r²SCAN run on orthorhombic Y3Np2Au2In4 intermetallic in Pbam, No. 55 (remark: the magnetic order is undecided) finished: largest atomic moment = 3.87 μB, magnetisation = 0.38 T, size of the spin polarisation at Fermi level = 0.0 %
r²SCAN run on monoclinic Cu2P2O7 in C2/m, No. 12 finished: largest atomic moment = 0.68 μB, magnetisation = 0.00 T, lead of parallel spins over the best other order = -26.6 meV per magnetic atom